scandium monosilicide (Cmcm), Sc-on-Si antisite (Sc_Si); RPBE + dilute-defect thermodynamics with r2SCAN vibrations (remark: not checked against measurements); lg c_d at thermal equilibrium, 400 °C, stoichiometric material, c_d per lattice site -27.8; lg c_d at thermal equilibrium, 400 °C, +0.2 at.% Sc off stoichiometry, c_d per lattice site -4.9; lg c_d at thermal equilibrium, 400 °C, +0.2 at.% Si off stoichiometry, c_d per lattice site -42.9
intermediate in the aqueous oxidation of the Ge-Si bond of Ge(SiH3)(OH)2-SiH3 (a cluster model of SiGe) by HO2⁻, 6 further explicit waters, etchant at 1 mol/L, multistep oxidation; at this point: with the bond whole; B3LYP-D4/C-PCM; interatomic distance r(Ge-Si) for the bond to the departing group 2.445 Å
TiBr4 adsorbed on Si-terminated C54-TiSi2(111); detailed balance with unit sticking on rev-vdW-DF2 (remark: this method missed its lab check on binding energies; some starts fell apart, so it may be short-lived); log10 of the desorption rate constant in s⁻¹ at 200 °C 7.1; log10 of the desorption rate constant in s⁻¹ at 300 °C 8.7; log10 of the desorption rate constant in s⁻¹ at 400 °C 9.8
zinc-blende-type GaN alloyed with Ca and Hf at cation fractions of 12.5% and 12.5%, respectively, unstressed, disorder represented by a single Ga36Ca6Hf6N48 quasirandom cell; HSE06 on r2SCAN+rVV10 geometries (remark: not checked against measurements); VBM relative to wurtzite, aligned at the anions -0.23 eV; shift of the conduction band minimum from its wurtzite-phase value, referenced to the anions -0.11 eV
free-standing (111) slab of polar orthorhombic (Pca21) ZrO2 with 5 cation layers, polarization along c, HF adsorbed on both sides, 4 per side per 46 Å² surface cell; r2SCAN+rVV10 (remark: not checked against measurements); effective CN in cation plane 1, counted from the surface toward which the polarization points 6.5; effective CN in cation plane 2, counted from the surface toward which the polarization points 6.6; effective CN in cation plane 3, counted from the surface toward which the polarization points 6.6; effective CN in cation plane 4, counted from the surface toward which the polarization points 6.5; effective CN in cation plane 5, counted from the surface toward which the polarization points 6.5
Ru_n (n = 4) on an α-cristobalite SiO2(101) slab carrying 4.9 surface NH2 groups/nm², most favorable adsorption geometry found, cluster unreacted with the surface; r2SCAN+rVV10 (remark: this method missed its lab check; may include a change of the surface itself; an atom lies within the surface; includes the cost of raising sunken adatoms to the surface; rests on an intact structure that is metastable against reacting with the surface; the surface is metastable, as it has a lower form; the flat form isn't level); E_(N−1) + E_1 − E_N (adsorbed clusters and isolated adatom) 2.36 eV
amorphous In-Ga-Zn oxide (In:Ga:Zn = 2:1:1), O atom (bonded to 3 In; 3.12 Å from the defect) at an O vacancy holding one H (charge +1; as H on metal; the missing O was bonded to 4 In; nearest metals In at 2.0 Å, In at 2.3 Å, In at 2.5 Å, In at 2.7 Å and In at 3.6 Å); HSE06 on r2SCAN geometries (remark: such values missed their lab check; a learned potential made the glass); ¹⁷O QCC (C_Q) 5.06 MHz
Ir(111) substrate with a pseudomorphic Co coating, 2 monolayers; r2SCAN+rVV10; work function 4.39 eV; minimum first-layer–substrate Ir distance 2.60 Å; Bader atomic charge averaged over the first layer 0.23 e; absolute Hirshfeld spin moment per atom of the top layer 1.96 Bohr magnetons; top-layer ε_d relative to E_F -1.78 eV
a single Ir adatom on Ru(0001) under 3% of biaxial compression; RPBE (remark: the same calculation in r2SCAN+rVV10 missed its lab check on metal adatoms); E_ads (vs. isolated atom, negative = bound) -5.183 eV
aqueous conversion of [Ni(C6H12NO4)(H2O)2]⁺ (octahedral, triplet, ligand bound by 2 alcohol OH, 1 amine N and 1 carboxyl O, protonated at coordinated alcohol O ×2) to [Ni(C6H12NO4)(H2O)3]⁺ (octahedral, triplet, ligand bound by 1 alcohol OH, 1 amine N and 1 carboxyl O, protonated at alcohol O and coordinated alcohol O), balanced by liquid water; ligand, in any protonation state: bicinate; r2SCAN-D4/SMD//B3LYP-D4 with no outer waters (remark: not checked against measurements); standard Gibbs free energy change at 25 °C 5.5 kJ mol⁻¹
reaction C6H6* → CHCHCHCHCHCH* on W(110); rev-vdW-DF2; stretched C–C distance of the dissociating bond in the transition state 1.96 Å; magnitude of the imaginary frequency at the transition state in the rigid-slab approximation 387 1/cm; Bader charge on the adsorbate in the transition state (net) -1.47 e; E_ZPE(TS) − E_ZPE(IS) -0.08 eV
the gas-phase dissociative electron attachment e⁻ + AlCl2(PH3) → AlCl(PH3)⁻ + Cl; B2GP-PLYP-D3(BJ)//ωB97X-D3(BJ) (remark: not checked against measurements); thermochemical reaction threshold ΔE(0 K) 3.28 eV
the second transition state in the aqueous cleavage of the Si-N bond of SiH2(NH2)-NHSiH3 (a cluster model of hydrogen-rich nitride or polysilazane) by acid hydrolysis with H3O⁺, 3 further explicit waters, etchant at 1 mol/L, associative path; at this point: H transfer; ωB97M-V/SMD//B3LYP-D4; Si(central)–N(leaving) Wiberg index 0.76; IAO atomic charge at the Si centre 1.25 e; intrinsic atomic orbital (IAO) charge of the departing nitrogen -1.17 e
dissociative ionization of gaseous LaCl3 into LaCl2 + Cl⁺ + 2 e⁻ by electron impact; ωB97M-V//ωB97X-D3(BJ) (remark: not checked against measurements); thermochemical reaction threshold ΔE(0 K) 18.38 eV
amorphous Al2O3 with 7.2 OH per nm², reaction C3H7Cl2Si* + H2 → C3H8Cl2Si + H* at a full inhibitor layer of trichloro(propyl)silane (bound by Si(nPr)Cl3 + H* → SiC3H7Cl2* + HCl; 2.7 per nm²), 1.11 nm² cell; optB88-vdW//r2SCAN+rVV10 (remark: r2SCAN+rVV10 missed its lab check on layers' densities and losses; one patch of a glass that a learned potential made; other bonds change too; the slab has a lower form); final-state energy with products adsorbed, relative to reactants at infinite separation 1.24 eV; net reaction energy with reactants and products at infinite separation 2.36 eV; ΔE_des (gaseous product) 1.12 eV
CH2* → CH* + H* on Si-terminated TiSi(210) (b < c < a); harmonic transition-state theory on r2SCAN+rVV10//rev-vdW-DF2 (remark: the same calculation in rev-vdW-DF2 missed its lab check on barriers); 200 °C forward rate constant, log10(k/s⁻¹) 3.4; 300 °C forward rate constant, log10(k/s⁻¹) 5.1; 400 °C forward rate constant, log10(k/s⁻¹) 6.4; log10 of the reverse rate constant in s⁻¹ at 300 °C, per site at unit coverages 6.9
fluorinated (111) surface of cubic bixbyite In2O3, 3.4 F atoms/nm², reaction In* + 3 F* + 3 H2(g) → In vacancy + InH3(g) + 3 HF(g) at a top In atom (originally bonded to 3 O and 3 F), in-plane supercell area: 1.78 nm2; r2SCAN+rVV10 (remark: this method missed its lab check on which materials etch); overall energy of reaction per atom etched 7.97 eV
β-Si3N4(0001) with 6.0 OH/nm² and 6.0 NH/nm², reaction O-H* + MoOF4 → O-MoOF3* + HF, in-plane cell area 1.50 nm², pressure of the gas 10 Pa; transition-state theory on rev-vdW-DF2//r2SCAN+rVV10 (remark: this method missed its lab check on sticking probabilities; from a constrained structure, not a true saddle; the slab has a lower form; with estimated vibrations); log10 of the reactive sticking probability at 250 °C -6.5
an isolated pair of neutral Ru and Sb atoms, lowest electronic state found, head-on collision, by centre-of-mass energy; scalar-relativistic LDA (remark: not checked against measurements); classical turning point at 1000 eV 0.707 Å; classical turning point at 3000 eV 0.510 Å
CH2CCHC* decomposition to CH2C* + CHC* on an Si-terminated PtSi(011) slab with axes labelled so that b < a < c; harmonic transition-state theory on optB88-vdW//rev-vdW-DF2 (remark: the same calculation in rev-vdW-DF2 missed its lab check on barriers; the surface itself rearranges); log10 of the reverse rate constant in s⁻¹ at 300 °C, per site at unit coverages 5.4
lithium-intercalated graphite (LiC6), geometry optimized at the r²SCAN level; r2SCAN; Fermi velocity averaged over the Fermi surface 8.96 ×10⁵ m/s
T-phase (P42/nmc) Hf0.5Zr0.5O2 (100) film with 8 layers of metal ions and vacuum on both sides, indices based on a 3.6 × 3.6 × 5.2 Å unit cell, layered Hf/Zr ordering, bare surfaces; HSE06 on r2SCAN+rVV10 geometries (remark: not checked against measurements; the film left that phase as it relaxed, and what it became depends on the search); surface excess energy per unit area relative to the parent crystal, averaged over both sides 1.164 J m⁻²; ΔE_tot w.r.t. the bulk P21/c phase 461.3 meV per cation; size of the vacuum-level shift from one face to the other 0.00 eV
short-circuited SrRuO3/BaTiO3/SrRuO3 (001) capacitor with a tetragonal P4mm film and RuO2-terminated electrodes, ferroelectric thickness 17 cation layers, BaO terminal planes, -2% strain along both in-plane axes, cubic perovskite SrRuO3 contacts strained to match the film, abrupt interfaces, one domain, first layer next to the electrode that P points away from; r2SCAN+rVV10 (remark: not checked against measurements); N(E_F) in cation plane 1 0.018 per eV per cation; N(E_F) in cation plane 2 0.0063 per eV per cation; N(E_F) in cation plane 3 0.00044 per eV per cation; N(E_F) in cation plane 4 8.1e-05 per eV per cation; N(E_F) in cation plane 5 3.1e-06 per eV per cation; N(E_F) in cation plane 6 2.1e-06 per eV per cation
A15 HgZr3, geometry optimized at the r²SCAN level; HSE06; ρ₀λ product (constant mean free path approximation) 17.4 ×10⁻¹⁶ Ω m²
dissociative ionization of gaseous SnF3Br into SnF3 + Br⁺ + 2 e⁻ by electron impact; r2SCAN-D4//ωB97X-D3(BJ) (remark: not checked against measurements); thermochemical reaction threshold ΔE(0 K) 14.83 eV
amorphous In-Ga-Zn oxide (In:Ga:Zn = 4:2:3), Zn atom (bonded to 3 O and 1 H; to 4 O without the defect; 1.82 Å from the defect) at an O vacancy holding one H (charge +1; as H on metal; the missing O was bonded to 2 In and 2 Zn; nearest metals Zn at 1.8 Å, Zn at 1.9 Å, In at 2.0 Å, In at 2.6 Å and In at 3.7 Å); LAK on r2SCAN geometries (remark: such values missed their lab check; a learned potential made the glass); C_Q (e²qQ/h) of ⁶⁷Zn 21.7 MHz
gaseous Pt(O2CH), name: (formato)platinum; r2SCAN-D4//ωB97X-D3(BJ) (remark: not checked against measurements; lacks the spin-orbit correction); IE_v 9.14 eV
the reaction Ir(EtCp)* → Ir* + (EtCp)* on Ir(111); RPBE//rev-vdW-DF2 (remark: this method puts whole depositions too far uphill); energy change of the surface reaction, each species adsorbed on its own 1.47 eV
perovskite SrTiO3 with 1 Zr for Ti in 4 formula units, (001) film at -1% biaxial strain, space group P1; r2SCAN+rVV10 (remark: not checked against measurements; for one orientation of the dopants); average Sr bond length 2.733 Å; minimum bond length around Sr 2.562 Å; effective CN of Sr atoms 10.7; maximum Sr displacement from the ideal position 0.12 Å; average Zr bond length 2.068 Å; minimum bond length around Zr 2.063 Å
PtBaGe3 (I4mm), geometry optimized at the r²SCAN level; PBEsol; Sharvin conductance per unit area through the (001) plane 0.342 ×10¹⁵ S/m²; Sharvin conductance per unit area through the (100) plane 0.437 ×10¹⁵ S/m²; Sharvin conductance per unit area through the (110) plane 0.433 ×10¹⁵ S/m²; Sharvin conductance per unit area through the (101) plane 0.431 ×10¹⁵ S/m²; Sharvin conductance per unit area through the (111) plane 0.430 ×10¹⁵ S/m²
copper (Fm-3m), S substituting for Cu at an extrinsic stacking fault (ESF) on (111); PBEsol on r2SCAN geometries (remark: not checked against measurements); segregation energy at the site closest to the fault plane (negative = bound) -0.160 eV
gaseous WClBr, name: bromochlorotungsten; CCSD(T)//ωB97X-D3(BJ) (remark: not checked against measurements; a ground state's spin is unsure; the ion may have a lower form); adiabatic electron affinity EA_ad 1.97 eV; anion vertical detachment energy 2.18 eV